Computed values

With HSE06, we obtain for Al2Si4O10(O2) (space group No. 2) a calculated E_gap of 5.7 eV. Calculations on HgGa2S2 (space group No. 166) with HSE06 yield a calculated E_gap of 1.5 eV. Calculations on CuMg2AlTe4 (space group No. 121) with r2SCAN+rVV10 yield a calculated E_gap of 1.9 eV. With HSE06, we obtain for Cu3TaTe3Se (space group No. 160) a calculated E_gap of 1.8 eV. With HSE06, we obtain for Ti3SnO7 (space group No. 11) a calculated E_gap of 2.6 eV. With HSE06, we obtain for CoGaO3 (space group No. 12) a calculated E_gap of 3.5 eV. Calculations on SrGdTiVO6 (space group No. 4) with HSE06 yield a calculated E_gap of 1.5 eV. Calculations on Cu3Se4 (space group Amm2) with r2SCAN+rVV10 yield a calculated E_gap of 0.0 eV.